Simulation summary

LDA run on MgNi3 (I4/mmm) finished: magnetic moment per atom = 0.2 Bohr magnetons per atom
PBEsol run on Ag2CdS3SiTe (Pc) finished: mean atomic volume = 24 A^3/atom
rev-vdW-DF2 run on Al6Mn5 (Immm) (remark: doubtful: it includes the strain energy of another functional's geometry) finished: formation enthalpy = -0.2 eV atom⁻¹
r2SCAN run on Au4Cu3Mn2 (C2/m) finished: magnetic moment per atom = 1.0 Bohr magnetons per atom
PET-OMAD-S (machine-learned potential) run on HgKRbSb (P63mc) finished: softest optical mode frequency at q = 0 (negative if unstable) = 20.94 cm-1
HSE12 run on HfPtSe6Sn (R3), at 4 GPa finished: calculated min. direct gap = 1.866 eV
r2SCAN run on CaPd4O8 (R-3m), +3% biaxial strain in the (0001) plane, other dimensions held finished: average distance from each atom to its closest neighbor = 2.091 Å, shortest center-to-vertex distance in the O coordination polyhedron = 2.041 Å, maximum distance from O to its first-shell neighbors = 2.210 Å
HSE06+D3 run on HfSe6SnZr (R-3), R-3 order with 100% unlike pairs finished: ρ_calc = 6.015 g/cm³, average distance from each atom to its closest neighbor = 2.675 Å, lattice parameter a = 6.552 Å, lattice parameter c = 38.42 Å